Computed values

| formula | symmetry | functional | result |
|---|---|---|---|
| Li2PdH4 | I4/mmm | DFT-PBEsol | volume 8.1 Å³/atom |
| Co6Zr2B | Fm-3m, No. 225 | DFT-r2SCAN | energy of formation -0.25 eV/atom |